{"compound": "monoclinic VMoNbS6", "space_group": "#8", "system": "under biaxial strain of +1% in the (001) plane", "method": "PBEsol+DMFT", "max. long-lived d moment (PM state) [μ_B]": 0.344, "max. instantaneous d moment [μ_B]": 1.789, "mass enhancement m*/m": 1.253}
{"compound": "cubic TiIrCu4", "space_group": "#216", "method": "PBEsol+DMFT", "max. long-lived d moment (PM state) [μ_B]": 0.189, "max. instantaneous d moment [μ_B]": 1.637, "mass enhancement m*/m": 1.081}
{"compound": "trigonal CoCuW2P4", "space_group": "#164", "method": "PBEsol+DMFT", "max. long-lived d moment (PM state) [μ_B]": 0.066, "max. instantaneous d moment [μ_B]": 1.309, "mass enhancement m*/m": 1.059}
{"compound": "MoSeTe", "space_group": "P-3m1", "system": "on the lattice of ZrSeTe", "method": "PBEsol+DMFT", "max. long-lived d moment (PM state) [μ_B]": 1.615, "max. instantaneous d moment [μ_B]": 2.385, "mass enhancement m*/m": 3.008}
{"compound": "V4GaC2P", "space_group": "P-6m2", "method": "PBEsol+DMFT", "max. long-lived d moment (PM state) [μ_B]": 0.138, "max. instantaneous d moment [μ_B]": 1.783, "mass enhancement m*/m": 1.193}
{"compound": "Li3MoO3F3", "space_group": "R3", "system": "+1% biaxial strain in the (0001) plane", "method": "PBEsol+DMFT", "max. long-lived d moment (PM state) [μ_B]": 0.017, "max. instantaneous d moment [μ_B]": 1.538}
{"compound": "WTiMo2S8", "space_group": "P-6m2", "method": "PBEsol+DMFT", "max. long-lived d moment (PM state) [μ_B]": 0.048, "max. instantaneous d moment [μ_B]": 1.731, "mass enhancement m*/m": 1.073}
{"compound": "CsCl-type TiCo", "system": "+3% (110) biaxial strain, out-of-plane dimension fixed", "method": "PBEsol+DMFT", "max. long-lived d moment (PM state) [μ_B]": 0.556, "max. instantaneous d moment [μ_B]": 1.630, "mass enhancement m*/m": 1.825}
{"compound": "Co2AlSi", "space_group": "Immm", "method": "PBEsol+DMFT", "max. long-lived d moment (PM state) [μ_B]": 0.303, "max. instantaneous d moment [μ_B]": 1.321, "mass enhancement m*/m": 1.603}
{"compound": "tetragonal RuPt", "space_group": "#123", "system": "under +4.5% shear between [100] and [001]", "method": "PBEsol+DMFT", "max. long-lived d moment (PM state) [μ_B]": 0.238, "max. instantaneous d moment [μ_B]": 1.617, "mass enhancement m*/m": 1.200}
{"compound": "LuVS4", "space_group": "C2/c", "system": "on the lattice of LuNbS4", "method": "PBEsol+DMFT", "max. long-lived d moment (PM state) [μ_B]": 0.070, "max. instantaneous d moment [μ_B]": 1.733}
{"compound": "NiMoP2", "space_group": "P63/mmc", "method": "PBEsol+DMFT", "max. long-lived d moment (PM state) [μ_B]": 0.057, "max. instantaneous d moment [μ_B]": 1.727, "mass enhancement m*/m": 1.121}
{"compound": "hexagonal Sc3Rh2In3", "space_group": "#189", "method": "PBEsol+DMFT", "max. long-lived d moment (PM state) [μ_B]": 0.034, "max. instantaneous d moment [μ_B]": 1.167, "mass enhancement m*/m": 1.026}
{"compound": "tetragonal MgMoIr2", "space_group": "#123", "method": "PBEsol+DMFT", "max. long-lived d moment (PM state) [μ_B]": 0.097, "max. instantaneous d moment [μ_B]": 1.750, "mass enhancement m*/m": 1.044}
{"compound": "K2MnCl4Br2", "space_group": "I4/mmm", "method": "PBEsol+DMFT", "max. long-lived d moment (PM state) [μ_B]": 3.298, "max. instantaneous d moment [μ_B]": 3.505}
{"compound": "orthorhombic Mo3Mn3Ir3Si2Ge", "space_group": "#44", "method": "PBEsol+DMFT", "max. long-lived d moment (PM state) [μ_B]": 2.749, "max. instantaneous d moment [μ_B]": 3.077}